DFT results

Calculations on C5H8Cl8V2O5 (P21/c) with DD-r2SCANH yield a calculated band gap of 2.97 eV.
With MS0, we obtain for ZrS2 (R-3m) a calculated band gap of 1.34 eV. When ZrS2 (P-3m1) is measured, the band gap is 1.82 eV.
With TASK, we obtain for Zr4CrN5 (R-3m) a calculated band gap of 0.00 eV.
With TASK, we obtain for VS2 (R3m) (keeping the TaS2 lattice) a calculated band gap of 0.00 eV.
With PBEsol+DMFT, we obtain for TiPt5P (P4/mmm) (+1% biaxial strain in the (001) plane) a calculated band gap of 0.00 eV.
Calculations on NiSbSe4 (C2/m) (at 1 GPa) with PBEsol+DMFT yield a calculated band gap of 0.00 eV.
With v2-sregTM, we obtain for L12-ordered Fe3Pt (+4.5% [110] uniaxial strain, lateral dimensions fixed) a calculated band gap of 0.00 eV.
With PBEsol+D3(BJ), we obtain for C6H12N4O8Ge (P-1) a calculated band gap of 3.13 eV.
Calculations on Nb6MoPd (Fmmm) with vdW-DF3-opt2 yield a calculated band gap of 0.00 eV.
Calculations on MgHg2Zn3Te6 (Pmm2) (at 2 GPa) with DFT-PBEsol yield a calculated band gap of 0.63 eV.
Calculations on Ga2AlB2N5 (R3m) (at 9 GPa) with DFT-HSE06 yield a calculated band gap of 4.00 eV.
Calculations on Cu4AlGa2BS8 (C2) with PBEsol+D3 yield a calculated band gap of 1.32 eV.
Calculations on Ru7Pt (Fmm2) (+1% axial strain in the [010] direction) with WC yield a calculated band gap of 0.00 eV.
With DFT-HSE06, we obtain for ZrPd6Ga (Amm2) ((001) plane strained biaxially by +1%) a calculated band gap of 0.00 eV.
With DFT-HSE06, we obtain for GaSb (I-4m2) a calculated band gap of 0.00 eV. Experiment gives GaSb (zinc blende, F-43m) a band gap of 0.73 eV (300 K, direct).
Calculations on Ba4SrO5 (I4/m) with B3LYP+SOC yield a calculated band gap of 3.89 eV.